First-principles data

- Zn5CdGeO8 (space group Immm, no. 71), on the lattice of Zn5CdSnO8: PBEsol CBM effective mass 0.19 m0